{"formula": "ZnCd2HgS3Se", "sg": "Pm, monoclinic", "xc": "PBEsol+D3", "remark": "doubtful: it includes the strain energy of another functional's geometry", "formation energy referenced to the Pm phases of Cd3HgS3Se and Zn3HgS3Se [meV atom⁻¹]": 11.35}